DFT results

HSE06 predicts that C4H14O6P2Sn in P21/c has a calculated band gap of 7.1 eV.